compound; space group; method; remark; formation energy [eV/atom]
ordered Cs0.5Rb0.5AsF4; C2; GGA-PBEsol; -; -2.42
Zr4GaC2P; P-6m2; DFT-LDA; -; -1.00
Ta4Pd3Pt3; Cmmm; rev-vdW-DF2; doubtful: it includes the strain energy of another functional's geometry; -0.49
LaLuTa2O8; C2; DFT-LDA; doubtful: it includes the strain energy of another functional's geometry; -3.59
Ti4Si3C; Pm-3m; PET-MAD-S 1.6 (machine-learned potential); -; -0.33
RuRh3; Pmmm; r2SCAN meta-GGA; -; 0.02
YNbO4; C2/m; MACE-MPA-0 (machine-learned potential); -; -3.20
BaSrAsBr; R3m; GGA-PBEsol; -; -1.63